DFT results

ZnSe (100) [F-43m] with a TiSe2 (0001) [P-3m1] overlayer / r2SCAN+rVV10 / smallest cross-interface atomic separation: 2.70 Å / interfacial dipole energy: -0.209 eV
BiOF (001) [P4/nmm] with a MnGa (110) [P4/mmm] overlayer / r2SCAN+rVV10 / smallest cross-interface atomic separation: 2.10 Å / interfacial dipole energy: 0.993 eV
TiNi4IrAl2 (I4/mmm) / DFT-r2SCAN / theoretical density: 9.11 g/cc / E_compound − E_competing phases: 61 meV atom⁻¹ / crystal binding energy relative to isolated atoms: 5.31 eV/atom / electronic DOS g(EF): 0.39 per eV per atom
BaO (100) [Fm-3m] with a NdCd (100) [Pm-3m] overlayer / r2SCAN+rVV10 / smallest cross-interface atomic separation: 2.31 Å / interfacial dipole energy: 1.96 eV
monoclinic TaV5C4 (C2/m) / DFT-r2SCAN / theoretical density: 7.43 g/cc / E_compound − E_competing phases: 111 meV atom⁻¹ / crystal binding energy relative to isolated atoms: 6.71 eV/atom / electronic DOS g(EF): 0.51 per eV per atom
monolayer phosphorene on Au(111) / r2SCAN+rVV10 / unrelaxed W_sep: 0.895 J/m^2 / equilibrium interlayer distance deq: 2.64 Å / contact work function: 5.27 eV / vacuum level shift on adding the 2D layer: -0.531 eV
hexagonal Ti2Ta5V2Ge3C6 (P-6m2) / DFT-r2SCAN / theoretical density: 10.32 g/cc / E_compound − E_competing phases: 26 meV atom⁻¹ / crystal binding energy relative to isolated atoms: 7.10 eV/atom / electronic DOS g(EF): 0.42 per eV per atom
W (100) [Im-3m]/HfO2 (001) [P42/nmc] / r2SCAN+rVV10 with HSE06 band edges (remark: this method failed a lab check: a barrier's change between two metals on one substrate) / Schottky barrier to the conduction band: 1.78 eV / Schottky barrier to the valence band: 4.52 eV